Mo(110) (clean surface), reaction MoO2(acac)2 → C10H13MoO6* + H* (by C-H scission; MoO2(acac)2 = bis(acetylacetonato)dioxomolybdenum) at a full inhibitor layer of acetylacetone (enol) (bound by Hacac → C5H7O2* + ½ H2; 3.3 per nm²), less one molecule per cell,, 1.54 nm² supercell, gas pressure 10 Pa
functional: transition-state theory on optB88-vdW//r2SCAN+rVV10
remark: not checked against measurements; assumes that the H is carried off; the inhibitors move aside, over an unknown barrier; with estimated vibrations
log10 of the site-normalized net reaction rate in s⁻¹ at 150 °C, with competing channels neglected: 4.0
log10 of the site-normalized net reaction rate in s⁻¹ at 250 °C, with competing channels neglected: 4.1
log10 of the site-normalized net reaction rate in s⁻¹ at 350 °C, with competing channels neglected: 4.1

O-decorated bcc Mo(110)/fcc Cu(111) interface (28.4 O atoms per nm²), bottom-to-top order, 11:14 surface-cell match, maximum strain 1.7%, 4° twist between close-packed rows of successive crystals
functional: PBEsol + Landauer transport
remark: the same calculation in r2SCAN missed its lab check on sharp joins of pure metals; an idealized interface; its magnetic state is unsure
spin-up areal resistance: 9.60 fΩ m²
spin-down RA product: 8.94 fΩ m²

Rh (Fm-3m), free-standing 0.67 nm thick (110) film, 5 atomic layers, with 9.8 N atoms/nm² adsorbed in an ordered layer on the top face
functional: RPBE on rescaled r2SCAN geometries
remark: not checked against measurements
[E(slab + n N) − E(slab) − (n/2) E(N₂)]/n without ZPE: 0.30 eV

interstitial In in amorphous Al₂O₃, mean of per-cell minimum-energy sites
functional: DD-PBE0 on r2SCAN geometries
remark: not checked against measurements; a learned potential made the glass
(3+/1+) level relative to the valence band maximum: 3.77 eV
(1+/0) level relative to the valence band maximum: 5.70 eV

elementary step C₂H₅* → CH₃* + CH₂* on CoAl(110) with mixed Al/Co termination
functional: RPBE//rev-vdW-DF2
remark: not checked against measurements
ΔE_rxn (species adsorbed separately): 0.19 eV

monoclinic hafnium oxide (P2₁/c), S(O)–N(O) pair, +1 charge state, on the oxygen site with 3 hafnium neighbors between 2.04 and 2.14 Å
functional: r²SCAN
Bader charge of one O atom 4.7 Å from the defect center: -1.34 e
Bader charge of one O atom 5.2 Å from the defect center: -1.33 e
Bader charge of one Hf atom 5.4 Å from the defect center: 2.66 e

O₂ molecule at an interstitial site in amorphous InGaZnO with an In:Ga:Zn ratio of 2:1:3, mean across sites adjacent to voids
functional: HSE06 (relaxed in HSE06)
remark: a learned potential made the glass; not checked against measurements, and a related check on crystals missed
defect correlation energy U_eff: 0.13 eV

interstitial O in amorphous InGaZnO4, at a site where it rests at charge 0 as a peroxide ion, with O bonded to Ga at 1.94 Å, In at 2.21 Å, and O bonded to In at 2.10 Å, Zn at 2.17 Å
functional: r²SCAN
remark: a learned potential made the glass; not checked against measurements, and a related check on crystals missed; the RPA puts such levels lower in energy; one site in one model
(0/2-) level's depth below the conduction band minimum: 1.07 eV

hexagonal close-packed ruthenium, Cᵢ migration, path: the lowest for long-range travel along one line
functional: r²SCAN
barrier height for migration: 1.46 eV

amorphous SiO₂ with 4.1 OH per 100 Å² of surface, reaction O-H* + HfI4 → O-HfI3* + HI at a full inhibitor layer of acetic acid (bound by AcOH + OH* → C2H3O2* + H2O; 3.4 per nm²), cell footprint 1.45 nm²
functional: HSE06-D3(BJ)//r2SCAN+rVV10
remark: not checked against measurements; a higher saddle may lie on the way; an unconfirmed saddle; one patch of a glass that a learned potential made; the slab has a lower form
saddle-point energy relative to the isolated reactants: -0.88 eV
E_a from the adsorbed state: 0.84 eV
transition-state destabilization by the inhibitor (positive if raised), inhibited minus uninhibited surface at their respective best sites: 0.06 eV

bare Cu(111) slab, Si atom (bonded to 2 H and 2 Cl, and to 2 Cu of the surface) of intact adsorbed SiH2Cl2, coverage = 1.14/nm2
functional: r2SCAN ΔSCF on r2SCAN+rVV10 geometries
remark: not checked against measurements
Si 2p3/2 XPS chemical shift vs. Si bonded to 2 H and 2 Cl in SiH₂Cl₂ vapor with the adsorbate-free surface's work function added: -2.59 eV
initial-state effect on the Si 2p3/2 XPS shift from Si bound to 2 H and 2 Cl in the free SiH₂Cl₂ molecule, vacuum-referenced by adding the adsorbate-free surface's work function: 0.78 eV
final-state (screening) part of the Si 2p3/2 shift (relative to Si bonded to 2 H and 2 Cl in gaseous SiH2Cl2, after adding the adsorbate-free surface's work function): -3.37 eV

dimer-reconstructed Si(100)-(2×1) surface with each dimer atom capped by one H, etch step (*Si)2(*SiH)SiH + HF(g) + NH3(g) → (*Si)2(*SiH)SiF + H2(g) + NH3(g) (HF replacing H, with NH3 as the proton's relay), simulation cell with a 1.18 nm² cross-section parallel to the surface
functional: ωB97M-V//r2SCAN+rVV10
remark: r2SCAN+rVV10 missed its lab check on barriers; a barrierless path may exist; a higher saddle may lie on the way; the saddle covers only a later part of the step
intrinsic activation energy (relative to the adsorbed reactant): 0.77 eV
ΔE_TS (relative to the separated reactants): -0.11 eV

Se + Y system (two neutral atoms in free space), vs. E_cm, classical scattering on the repulsive part of V(r), lowest state found
functional: scalar-relativistic LDA
remark: not checked against measurements
transport cross section at 100 eV: 4.64 Å²
transport cross section at 300 eV: 2.83 Å²
transport cross section at 1000 eV: 1.49 Å²
transport cross section at 3000 eV: 0.792 Å²

SnCl₄/Ge(100) adsorption system, bare p(2×2) substrate with buckled dimers, adsorbed without dissociation, 0.78/nm²
functional: HSE06-D3//r2SCAN+rVV10
remark: the same calculation in r2SCAN+rVV10 missed its lab check; the program warned about an electronic state; partly dissociated, with a bond stretched by over 18%; the gap nearly closes, so it's sensitive to the cell and method; at best metastable, as a reacted form is lower in r2SCAN+rVV10
adsorbate binding energy E_b (more negative = stronger binding): -2.87 eV

SiCl₂/Ir(111), clean surface, adsorbed without dissociation, 0.98/nm²
functional: r2SCAN+rVV10
remark: a lower site may have been missed; at best metastable, as a reacted form is lower in r2SCAN+rVV10
min. d(Si–Ir), adsorbate Si to surface Ir: 2.30 Å
min. d(Cl–Ir), adsorbate Cl to surface Ir: 2.55 Å
maximum change in Si–Cl bond length upon adsorption: 0.086 Å

reaction of H₂O₂ with SiH₂(OH)(SiH₂OH) in water to give H₂O and SiH₂(OH)(OSiH₂OH), non-ionized species at 1 mol·L⁻¹ in pure water, solvent not modeled explicitly
functional: r2SCAN-D4/SMD//B3LYP-D4
remark: checked against only a few measurements
free energy of reaction ΔG_r (T = 25 °C): -560.0 kJ/mol

monoclinic gallium oxide, W(Ga), Ga site, CN = 6 (O), d_avg = 2.00 Å, M = 1 μB (q = +2), 2 μB (q = +1)
functional: HISS
remark: the host also self-traps holes; such values missed their lab check
PL FWHM (0 K, hole capture, initial charge +1): 0.57 eV

polar orthorhombic (Pca21) HfO2 with Y on 6.25% of the cation sites, Sc on 6.25% of the cation sites and compensating vacancies on 3.12% of the O sites, stress-free, one quasi-random Hf28Y2Sc2O62 cell
functional: r2SCAN+rVV10
average Bader charge per Y atom: 2.24 e
average Bader charge per Hf atom: 2.72 e
average Bader charge per Sc atom: 2.12 e
average Bader charge per O atom: -1.37 e

amorphous Al2O3 on amorphous InGaZnO4, O atom (bonded to 1 Ga at 1.97 Å, 1 Zn at 2.09 Å and 2 In at 2.11 to 2.45 Å; 1.2 Å from the defect's centre; 6.8 Å into the amorphous InGaZnO4 from the interface) at an O vacancy (charge +2; 6.4 Å into the amorphous InGaZnO4 from the interface) in a stack
functional: r2SCAN ΔSCF on HSE06 geometries
remark: atoms' shifts narrowly missed their lab check; one small model of the interface; includes a wider rearrangement of the stack; atoms move off their sites; the defect has rebonded away from its first site
O 1s core-electron binding energy shift (ΔCEBE), zeroed at the interior average of the amorphous InGaZnO₄ film without the defect: 0.97 eV

an adlayer of CH3CH(CH2)CH3 on Al/Rh-terminated RhAl(110), 1.01 nm² cell
functional: rev-vdW-DF2
work function at a coverage of 1.0 per nm²: 4.66 eV
Δq_Bader per adsorbate (mean, negative for electron gain) at 1.0 nm⁻²: -0.20 e
work function at a coverage of 3.0 per nm²: 4.27 eV
Δq_Bader per adsorbate (mean, negative for electron gain) at 3.0 nm⁻²: -0.23 e
work function at a coverage of 4.0 per nm²: 4.26 eV
Δq_Bader per adsorbate (mean, negative for electron gain) at 4.0 nm⁻²: -0.22 e

atomic F adsorbed on AlN(0001), with OH on three in four of the top Al atoms and H₂O on the rest, adsorbate loading of 1.00 per nm²
functional: HSE06-D3//r2SCAN+rVV10
remark: not checked against measurements; the slab has an unscreened polarization field; the surface is metastable, as it has a lower form; a bond of the surface opens
adsorbate binding energy E_b (more negative = stronger binding): -1.77 eV
binding energy relative to ½ F₂ (negative = more stable than ½ F₂): -0.99 eV

CHCHC(ads) → CHC(ads) + CH(ads) on RuAl(100) with Al termination
functional: rev-vdW-DF2
breaking C–C bond length in the transition state: 2.24 Å
magnitude of the imaginary vibrational wavenumber at the saddle point, slab kept rigid: 297 cm⁻¹
net atomic Bader charges summed over the adsorbate in the transition state: -3.40 e
zero-point energy correction to the forward activation energy: -0.15 eV

gas-phase reaction Zn(OtBu)2 → Zn(OH)(OtBu) + Me2C=CH2
functional: r2SCAN-D4//PBE0-D3(BJ)
remark: not checked against measurements
enthalpy of activation at 298 K (one step): 225.3 kJ/mol

Pca2₁ ZrO₂ with 6.25% Ga on cation sites, compensated by vacancies on 1.56% of O sites, (001)-oriented film at +1% biaxial strain, single Zr₃₀Ga₂O₆₃ special quasirandom structure
functional: LDA
remark: not checked against measurements
a-axis length: 5.249 Å
unit-cell parameter b: 5.057 Å
cell parameter c: 4.996 Å